Calculated properties

PW91 predicts that SrAl$_{2}$PbO$_{6}$ (No. 123) (at p = 12 GPa) has an average volume per atom of 10.4 Å^3/atom.

DFT (PBE) gives SnGe$_{2}$SiO$_{8}$ (No. 12) (remark: doubtful: it includes the strain energy of another functional's geometry) an enthalpy of formation of -1.79 eV/atom.

PBE+D3(BJ) predicts that MoVS$_{4}$ (No. 187) has an a of 3.146 angstrom, a c of 11.81 angstrom, a D$_{calc}$ of 4.514 g/cm3, an average nearest-neighbor distance ⟨d$_{NN}$⟩ of 2.372 angstrom, a minimum first-shell coordination distance d$_{min}$ of Mo of 2.397 angstrom and a longest Mo–neighbour distance in the first coordination sphere of 2.397 angstrom.

PET-OMat-S+D3(BJ) (machine-learned potential) gives ScAlN2 (C2/m) an energy per atom referenced to the Cm atomic arrangement of -14.47 meV/atom.

DFT (PBE) predicts that ordered ZnS$_{0.5}$Te$_{0.5}$ (No. 156) (at p = 1.5 GPa) has a wavenumber of the lowest-lying optical phonon at the Brillouin zone centre (negative if imaginary) of 46.02 cm^-1.

PET-OMAD-S+D3(BJ) (machine-learned potential) predicts that ordered WS$_{1.5}$Se$_{0.5}$ (No. 8) (biaxial ε$_{∥}$ = -2%, (100) plane) has an E$_{strained}$ − E$_{unstrained}$ of 13.81 meV/atom and an average in-plane stress (σ$_{xx}$ + σ$_{yy}$)/2 (tensile > 0) of -6.640 GPa.

r2SCAN meta-GGA gives pyrophanite (manganese titanate) (No. 148) (biaxial ε$_{∥}$ = -4.5%, (0001) plane) (remark: doubtful) an average electron effective mass of 2.33 m_e.

DFT (PBEsol) predicts that LiNbO$_{3}$ (lithium niobate) (No. 14) (uniaxially strained by -1.5% along [010]) has a longest Li–neighbour distance in the first coordination sphere of 2.279 angstrom and a mean transverse strain ε$_{trans}$ of 0.598 %.